First-principles data

| formula | space group | system | theory | remark | surface energy σ [J m-2] |
|---|---|---|---|---|---|
| BaAu$_{2}$Sn$_{2}$(100) surface | #129 | t$_{film}$ = 9.5 Å | vdW-DF3-opt2 | doubtful: it includes the strain energy of another functional's geometry | 0.75 |